First-principles data

According to r2SCAN meta-GGA, CuAl [Cmcm] has an interband ε2 (0.5 eV) of 51, an interband ε2 (0.75 eV) of 31, an interband ε2 (1 eV) of 27, an interband ε2 (1.25 eV) of 22, an interband ε2 (1.5 eV) of 16 and an interband ε2 (2 eV) of 16.
According to r2SCAN meta-GGA, HgGa4P4Se [R3m] has a mean electron effective mass of 0.12 electron masses.